Computed values

- beta-MoB2 (R-3m), S substituting for B (site 2 of 2), 1 in 16: PET-MAD-S 1.6 (machine-learned potential) substitutional energy 5.05 eV
- SrBiAs (C2/c), Ba substituting for Sr, 1 in 10: rev-vdW-DF2 (remark: doubtful) near-Fermi-level density of states (DOS, window half-width ≈ 0.4 eV) 0.332 states/eV per atom
- LaRu (P6₃/mmc): HSE (remark: doubtful) near-Fermi-level density of states (DOS, window half-width ≈ 0.4 eV) 0.368 states/eV per atom
- Sc₃Co₈Sn (P3m1), zinc incorporated on the cobalt sublattice (Zn_Co) (site 1 of 4), 1 in 24: GGA-PBEsol near-Fermi-level density of states (DOS, window half-width ≈ 0.4 eV) 1.187 states/eV per atom, DOS spin polarization near E_F -34.77 %, total spin moment per cell 18.36 Bohr magnetons, highest spin moment of any atom 0.997 Bohr magnetons
- NiSiP₂(112̄0) slab (P3m1), 3.4 Å film: HSE03 near-Fermi-level density of states (DOS, window half-width ≈ 0.2 eV) 0.384 states/eV per atom
- BaNi2Si (R-3m): HISS near-Fermi-level density of states (DOS, window half-width ≈ 0.2 eV) 0.540 states/eV per atom, average Fermi velocity 5.650 10⁵ m/s
- ZrCu3 (P63/mmc), (0001) surface, 4.2 Å film: r²SCAN (remark: doubtful) near-Fermi-level density of states (DOS, window half-width ≈ 0.2 eV) 0.919 states/eV per atom
- SrAu3Zn2 (P6/mmm), Sn substituting for Zn, 1 in 12: GGA-PBEsol near-Fermi-level density of states (DOS, window half-width ≈ 0.4 eV) 0.410 states/eV per atom
- KBr₂ (C2/m): DFT-LDA computed band gap 2.04 eV
- B8 baria, rubidium incorporated on the barium sublattice (Rb_Ba), 1 in 18: r²SCAN a 3.798 Å, unit cell dimension c 6.607 Å, mean distance between the dopant and its 6 nearest neighbours 2.920 Å, relative variation of the volume per atom 0.472 %
- Y2C3N6 (R-3c): DFT-LDA (remark: doubtful: it includes the strain energy of another functional's geometry) heat of formation -1.04 eV atom⁻¹
- La₂PdAs₂ (P6₃/mmc): r²SCAN a 4.401 Å, unit cell dimension c 15.15 Å
- SnGe₄Se₄Te (Cm), neutral tellurium self-interstitial (Teᵢ), 30-atom cell: HSE computed energy gap between occupied and unoccupied states 0.135 eV
- Rh₅Ge₂Si(100) slab (Pbam), 8.1 Å film: r²SCAN mean nearest-neighbour distance 2.424 Å, z_max − z_min of the slab's atomic positions 6.887 Å, minimum nearest-neighbour distance 2.379 Å
- Ag₂Cu₂AlInGa₂Se₄Te₄ (C2): GGA-PBEsol (remark: doubtful: the gap is so narrow that the bands may be inverted) CBM effective mass 0.04 m_0
- YSc₂AlN₄ (R3̄m), neutral aluminum antisite on the scandium site (Al_Sc), 32-atom cell: CAM-B3LYP computed maximum gap around the Fermi energy 4.181 eV, computed energy gap between occupied and unoccupied states 4.181 eV
- TaNb2WS8 (P-6m2), neutral S vacancy (site 3 of 4), 48-atom cell, from the pure elements: HSE06+D3(BJ) (remark: doubtful: it includes the strain energy of another functional's geometry) formation enthalpy 2.74 eV
- Pt₇Cu (Fm3̄m), cobalt incorporated on the platinum sublattice (Co_Pt) (next to 12 Pt), 1 in 28: HSE near-Fermi-level density of states (DOS, window half-width ≈ 0.4 eV) 0.700 states/eV per atom, DOS spin polarization near E_F -5.91 %, highest spin moment of any atom 2.507 Bohr magnetons
- PtNi₃Si₄ (P2₁/m), tin incorporated on the silicon sublattice (Sn_Si) (next to 6 Ni and 2 Si), 1 in 16: HSE substitutional energy 0.93 eV
- nickel diselenide, nanosheet: vdW-DF3-opt1 ionisation energy 5.08 eV
- B₃N₂As (P3m1), neutral arsenic-site vacancy (V_As) (site 1 of 2), 48-atom cell: r²SCAN near-Fermi-level density of states (DOS, window half-width ≈ 0.4 eV) 0.069 states/eV per atom
- CaPtP (Pmc2₁), neutral boron in an interstitial position (Bᵢ), 24-atom cell, from the pure elements: r²SCAN formation enthalpy 2.46 eV
- CoPt₂Ni₃ (P3m1): EAM (force field) second-order elastic constant C44 56.66 GPa, VRH Poisson's ratio 0.357, v_L (polycrystal) 4.338 km s⁻¹, polycrystalline shear wave velocity 2.046 km s⁻¹, Debye characteristic temperature from elastic data 298.0 K
- MgCu2In2S5 (Cm): PET-MAD-S 1.6 (machine-learned potential) heat of formation -0.85 eV atom⁻¹